First-principles data

At the r²SCAN level, an O atom (bonded to 2 In, 1 Ga and 1 Zn; 2.50 Å from the defect) at an O vacancy holding one H (charge -1; as H on metal; the missing O was bonded to 3 In and 1 Zn; nearest metals In at 2.2 Å, In at 2.2 Å, Zn at 2.3 Å, In at 2.3 Å and Ga at 3.2 Å) in amorphous In-Ga-Zn oxide (In:Ga:Zn = 4:2:3) (remark: not checked against measurements; a learned potential made the glass; it may ionize in a larger cell; metals trap two of the electrons, and in HSE06 such forms are almost never as stable as charge +1; without the cell's charged background, about 0.2 eV higher per unit of positive charge; with the core hole its sign may differ) shows an O 1s binding energy shift in the initial-state approximation, relative to the O mean in the pristine film of 0.14 eV and a defect-induced initial-state shift in the O 1s binding energy of the same atom of 0.56 eV.

At the r²SCAN level, an O atom (neighbours Ga at 1.82 Å (which has 4 O), Zn at 1.96 Å (5 O), Ga at 2.01 Å (5 O), Zn at 2.28 Å (4 O); 3.37 Å from the defect) at interstitial H (charge -1; as H on metal; nearest metals In at 1.8 Å, Zn at 2.2 Å, Zn at 2.9 Å, Zn at 2.9 Å and Ga at 3.1 Å) in amorphous multicomponent oxide with In, Ga and Zn cations in a mole ratio of 1:3:2 (remark: not checked against measurements; a learned potential made the glass; usually not the lowest form at this charge; includes a lasting rearrangement of the glass; without the cell's charged background, about 0.2 eV higher per unit of positive charge; with the core hole its sign may differ) shows an O 1s binding energy shift in the initial-state approximation, relative to the O mean in the pristine film of 0.33 eV and a defect-induced initial-state shift in the O 1s binding energy of the same atom of -0.83 eV.

According to r²SCAN, an O atom (bonded to 3 In and 1 Ga; 2.81 Å from the defect) at an O vacancy holding one H (charge +1; as H on metal; the missing O was bonded to 3 In and 1 Ga; nearest metals Ga at 1.9 Å, In at 2.2 Å, In at 2.4 Å, In at 2.6 Å and Ga at 3.6 Å) in InGaZnO₄ in the amorphous state (remark: not checked against measurements; a learned potential made the glass; without the cell's charged background, about 0.2 eV higher per unit of positive charge; with the core hole its sign may differ) has an O 1s binding energy shift in the initial-state approximation, relative to the O mean in the pristine film of 0.09 eV and a defect-induced initial-state shift in the O 1s binding energy of the same atom of 0.27 eV.

According to r²SCAN, an O atom (bonded to 3 In; 3.66 Å from the defect) at an O vacancy holding one H (charge -1; as H on metal; the missing O was bonded to 3 In and 1 Zn; nearest metals In at 1.9 Å, Zn at 2.3 Å, In at 2.3 Å, In at 2.5 Å and In at 3.7 Å) in amorphous In-Ga-Zn oxide (In:Ga:Zn = 5:1:3) (remark: not checked against measurements; a learned potential made the glass; it may ionize in a larger cell; metals trap two of the electrons, and in HSE06 such forms are almost never as stable as charge +1; without the cell's charged background, about 0.2 eV higher per unit of positive charge; with the core hole its sign may differ) has an O 1s binding energy shift in the initial-state approximation, relative to the O mean in the pristine film of -0.02 eV and a defect-induced initial-state shift in the O 1s binding energy of the same atom of 0.14 eV.

At the r²SCAN level, an O atom (bonded to 1 In and 2 Ga; 2.69 Å from the defect) at an O vacancy (charge 0; the missing O was bonded to 1 In, 2 Ga and 1 Zn; nearest metals Ga at 1.6 Å, In at 1.6 Å, Zn at 1.9 Å, Ga at 3.2 Å and Ga at 3.2 Å) in amorphous multicomponent oxide with In, Ga and Zn cations in a mole ratio of 1:2:1 (remark: not checked against measurements; a learned potential made the glass; includes a lasting rearrangement of the glass; with the core hole its sign may differ) shows an O 1s binding energy shift in the initial-state approximation, relative to the O mean in the pristine film of 0.12 eV and a defect-induced initial-state shift in the O 1s binding energy of the same atom of 0.25 eV.

At the r²SCAN level, an O atom (bonded to 4 Zn; 2.87 Å from the defect) at an O vacancy (charge 0; the missing O was bonded to 4 Zn; nearest metals Zn at 1.6 Å, Zn at 1.7 Å, Zn at 1.8 Å, Zn at 1.9 Å and Zn at 2.7 Å) in amorphous multicomponent oxide with In, Ga and Zn cations in a mole ratio of 1:3:6 (remark: not checked against measurements; a learned potential made the glass; with the core hole its sign may differ) shows an O 1s binding energy shift in the initial-state approximation, relative to the O mean in the pristine film of -0.14 eV and a defect-induced initial-state shift in the O 1s binding energy of the same atom of 0.04 eV.

According to r²SCAN, an O atom (bonded to 2 In and 2 Zn; to 2 In and 1 Zn without the defect; 2.97 Å from the defect) at interstitial H (charge -1; as a hydroxyl; nearest metals Zn at 2.4 Å, Zn at 2.4 Å, In at 2.5 Å, In at 2.6 Å and Zn at 3.4 Å) in amorphous ternary oxide containing indium and zinc in a mole ratio of 1 to 3 (remark: not checked against measurements; a learned potential made the glass; it may ionize in a larger cell; metals trap two of the electrons, and in HSE06 such forms are almost never as stable as charge +1; without the cell's charged background, about 0.2 eV higher per unit of positive charge; with the core hole its sign may differ) has an O 1s binding energy shift in the initial-state approximation, relative to the O mean in the pristine film of -0.24 eV and a defect-induced initial-state shift in the O 1s binding energy of the same atom of 0.00 eV.

At the r²SCAN level, an O atom (bonded to 2 In and 2 Zn; 3.82 Å from the defect) at interstitial H (charge -1; as a hydroxyl; nearest metals Zn at 2.3 Å, Zn at 2.3 Å, In at 2.5 Å, Zn at 2.6 Å and Zn at 2.6 Å) in amorphous ternary oxide containing indium and zinc in a mole ratio of 1 to 5 (remark: not checked against measurements; a learned potential made the glass; it may ionize in a larger cell; metals trap two of the electrons, and in HSE06 such forms are almost never as stable as charge +1; includes a lasting rearrangement of the glass; without the cell's charged background, about 0.2 eV higher per unit of positive charge; with the core hole its sign may differ) shows an O 1s binding energy shift in the initial-state approximation, relative to the O mean in the pristine film of 0.16 eV and a defect-induced initial-state shift in the O 1s binding energy of the same atom of 0.09 eV.

According to PBEsol on HSE06 geometries, the model's only O atom bonded to three Hf and one Ga in the amorphous HfO2 in a stack of amorphous InGa₃Zn₂O₈ with an amorphous HfO₂ overlayer (remark: atoms' shifts narrowly missed their lab check; one small model of the interface; includes this model's interface dipole) has an initial-state ΔEB(O 1s) relative to the mean EB inside amorphous InGa₃Zn₂O₈ of -0.08 eV.

At the r²SCAN level, an O atom (bonded to 2 Ga and 1 Zn; 3.62 Å from the defect) at interstitial H (charge -1; as a hydroxyl; nearest metals Zn at 2.3 Å, Ga at 2.5 Å, Ga at 2.5 Å, Zn at 2.6 Å and Zn at 2.8 Å) in amorphous In-Ga-Zn oxide (In:Ga:Zn = 2:1:2) (remark: not checked against measurements; a learned potential made the glass; metals trap two of the electrons, and in HSE06 such forms are almost never as stable as charge +1; without the cell's charged background, about 0.2 eV higher per unit of positive charge; with the core hole its sign may differ) shows an O 1s binding energy shift in the initial-state approximation, relative to the O mean in the pristine film of 0.02 eV and a defect-induced initial-state shift in the O 1s binding energy of the same atom of -0.22 eV.

At the r²SCAN level, an O atom (bonded to 3 Ga; 3.89 Å from the defect) at an O vacancy (charge 0; the missing O was bonded to 2 Ga; nearest metals Ga at 1.3 Å, Ga at 1.6 Å, Ga at 3.0 Å, Ga at 3.5 Å and Ga at 3.7 Å) in Ga₂O₃ in the amorphous state (remark: not checked against measurements; a learned potential made the glass; includes a lasting rearrangement of the glass; with the core hole its sign may differ) shows an O 1s binding energy shift in the initial-state approximation, relative to the O mean in the pristine film of 0.11 eV and a defect-induced initial-state shift in the O 1s binding energy of the same atom of 0.05 eV.

At the r²SCAN level, an O atom (bonded to 1 Ga and 3 Zn; 3.46 Å from the defect) at interstitial H (charge -1; as H on metal; nearest metals Ga at 1.6 Å, Zn at 1.8 Å, Zn at 2.8 Å, Ga at 2.9 Å and Ga at 2.9 Å) in amorphous ternary oxide containing gallium and zinc in a mole ratio of 1 to 2 (remark: not checked against measurements; a learned potential made the glass; usually not the lowest form at this charge; without the cell's charged background, about 0.2 eV higher per unit of positive charge; with the core hole its sign may differ) shows an O 1s binding energy shift in the initial-state approximation, relative to the O mean in the pristine film of -0.05 eV and a defect-induced initial-state shift in the O 1s binding energy of the same atom of -0.28 eV.

According to r²SCAN, an O atom (bonded to 2 In and 2 Zn; 3.64 Å from the defect) at an O vacancy (charge 0; the missing O was bonded to 4 In; nearest metals In at 1.7 Å, In at 2.1 Å, In at 2.2 Å, In at 2.4 Å and Ga at 3.4 Å) in amorphous multicomponent oxide with In, Ga and Zn cations in a mole ratio of 3:1:2 (remark: not checked against measurements; a learned potential made the glass; includes a lasting rearrangement of the glass; with the core hole its sign may differ) has an O 1s binding energy shift in the initial-state approximation, relative to the O mean in the pristine film of 0.06 eV and a defect-induced initial-state shift in the O 1s binding energy of the same atom of -0.15 eV.

At the r²SCAN level, an O atom (bonded to 3 In and 1 Zn; 3.45 Å from the defect) at an O vacancy holding one H (charge +1; as H on metal; the missing O was bonded to 4 In; nearest metals In at 2.1 Å, In at 2.2 Å, In at 2.8 Å, Zn at 3.2 Å and In at 3.2 Å) in amorphous ternary oxide containing indium and zinc in a mole ratio of 1 to 1 (remark: not checked against measurements; a learned potential made the glass; includes a lasting rearrangement of the glass; without the cell's charged background, about 0.2 eV higher per unit of positive charge; with the core hole its sign may differ) shows an O 1s binding energy shift in the initial-state approximation, relative to the O mean in the pristine film of 0.26 eV and a defect-induced initial-state shift in the O 1s binding energy of the same atom of 0.13 eV.

At the r²SCAN level, an O atom (bonded to 3 In and 1 Ga; 3.27 Å from the defect) at interstitial H (charge -1; as H on metal; nearest metals Ga at 1.6 Å, In at 2.5 Å, In at 2.7 Å, Ga at 3.2 Å and Ga at 3.3 Å) in amorphous In-Ga-Zn oxide (In:Ga:Zn = 3:2:1) (remark: not checked against measurements; a learned potential made the glass; usually not the lowest form at this charge; includes a lasting rearrangement of the glass; without the cell's charged background, about 0.2 eV higher per unit of positive charge; with the core hole its sign may differ) shows an O 1s binding energy shift in the initial-state approximation, relative to the O mean in the pristine film of 0.50 eV and a defect-induced initial-state shift in the O 1s binding energy of the same atom of 0.19 eV.

According to r²SCAN, an O atom (bonded to 2 In and 1 Ga; 2.34 Å from the defect) at interstitial H (charge -1; as a hydroxyl; nearest metals In at 2.4 Å, In at 2.7 Å, In at 2.7 Å, In at 2.8 Å and In at 3.0 Å) in amorphous ternary oxide containing indium and gallium in a mole ratio of 1 to 2 (remark: not checked against measurements; a learned potential made the glass; it may ionize in a larger cell; metals trap two of the electrons, and in HSE06 such forms are almost never as stable as charge +1; includes a lasting rearrangement of the glass; without the cell's charged background, about 0.2 eV higher per unit of positive charge; with the core hole its sign may differ) has an O 1s binding energy shift in the initial-state approximation, relative to the O mean in the pristine film of 0.03 eV and a defect-induced initial-state shift in the O 1s binding energy of the same atom of 0.05 eV.